Formula & Symmetry & Case & Functional & Result & lab value \\
\hline
Cu2MgSiS4 & Pmn21 & - & an optimally tuned hybrid with spin-orbit coupling & calculated energy gap 3.44 eV & band gap = 3.2 eV (orthorhombic) \\
ScGa$_{15}$Mo$_{8}$O$_{48}$ (scandium gallium molybdenum oxide) & Fmm2 & - & r2SCANh & calculated E$_{g}$ (with SOC) 1.92 eV; density 5.88 g/cm³; E$_{compound}$ − E$_{competing}$ phases 86 meV atom⁻¹ & - \\
Y$_{12}$Al$_{3}$O$_{5}$ (yttrium aluminum oxide) & Ia-3d & - & DFT-r2SCAN & B$_{0}$ 72 GPa & - \\
Ta5Ru6Rh & Immm & (011) surface & DFT-PBEsol & surface energy per unit area 2.98 J/m^2 & - \\
HfAl2Ge & I-4m2 & - & r2SCAN+rVV10 & magnetization M 0.00 μB/atom & - \\
PdAu4 & R-3m & - & DFT-r2SCAN & shear modulus of elasticity 27 GPa; elastic modulus 75 GPa & - \\
Na$_{2}$Ti$_{3}$O$_{7}$ (sodium titanium oxide) & P2$_{1}$/m & - & r2SCAN+rVV10 & ΔH$_{f}$ -3.06 eV/atom & formation enthalpy = -850 kcal/mol (298 K) \\
Na-Ag-Sn compound Na$_{2}$AgSn$_{2}$ & I4$_{1}$/amd & - & r2SCAN+rVV10 & magnetization M 0.00 μB/atom & - \\
K$_{3}$Mn$_{2}$O$_{8}$ (potassium manganese oxide) & P2$_{1}$/m & - & DFT-HSE06 & ΔH$_{f}$ -1.27 eV/atom & - \\
Ho$_{8}$Cr$_{7}$O$_{28}$(PO$_{4}$) & I222 & - & r2SCAN+U & B$_{0}$ 147 GPa & - \\
YHgIn & P63mc & (0001) surface & DFT-r2SCAN & surface energy per unit area 1.10 J/m^2 & - \\
NaAg3TiSe4 & P-43m & - & DFT-HSE06 & calculated minimum direct band gap 2.59 eV; calculated E$_{g}$ (with SOC) 2.19 eV & - \\
Ge$_{5}$SbTe$_{7}$ & Cm & - & r2SCAN+rVV10 & volume 28.1 Å3/atom & - \\
K$_{2}$MnO$_{4}$ (potassium manganese oxide) & Pnma & (001) facet & the study of adsorption in HSE06+D4 (starting from r2SCAN's structures) & HSE06+D4 adsorption energy of hydrogen -1.75 eV & - \\
Ba2PdGe3 & Fmmm & (012) surface & DFT-r2SCAN & surface energy per unit area 0.65 J/m^2 & - \\
Sc4Ge3 & I-43d & - & DFT-r2SCAN & density 4.70 g/cm³; E$_{compound}$ − E$_{competing}$ phases -4 meV atom⁻¹; energy of cohesion 4.89 eV/atom; DOS at E$_{F}$ 0.11 per eV per atom & - \\